DFT results

SCAN predicts that orthorhombic PtAuSn8 (space group C222, #21) (remark: doubtful: it includes the strain energy of another functional's geometry) has a formation energy from the elements of -0.2 eV atom⁻¹.
HSE06@PBE gives a freestanding sheet of monoclinic Hf2SSe3 (space group C2/m, #12) (thickness 1 layer) an electron affinity (EA) of 4.7 eV.
PBE0@PBE predicts that a freestanding sheet of monoclinic MoSTe (space group Cm, #8) (thickness 1 layer) has an electron affinity (EA) of 3.3 eV.
rev-vdW-DF2 gives a freestanding sheet of trigonal CrSbS3 (space group P3m1, #156) (thickness 1 layer) a mean distance to the closest neighbouring atom of 2.411 Å, a z_max − z_min of the atomic positions of 6.278 Å and a lattice parameter a of 3.764 Å.
RPBE gives W substituting for Ta in Ta2S5 (space group Pmmn) (1 in 8) a calculated electronic gap between occupied and empty levels of 0.000 eV.
DFT-PBEsol predicts that the neutral Sc vacancy (VSc) (site 2 of 2) in rhombohedral Sc2GaAlO6 (space group R3, #146) (40-atom supercell, referenced to the pure elements) has a formation enthalpy of 12.8 eV.
PET-OMat-S (machine-learned potential) gives monoclinic TiPdSi2(010) (space group P21/m, #11) (7.0 Å thick) a surface energy γ of 1.3 J/m².
DFT-PBEsol gives a neutral Si vacancy (next to 4 Si) in Sn3Si5 (space group P-43m) (32-atom cell) (remark: doubtful: the moment doesn't fit the electron count, so bands are partly filled on this k-mesh) a net spin magnetization integrated over the cell of 0.578 Bohr magnetons and a maximum site-projected spin moment of 0.017 Bohr magnetons.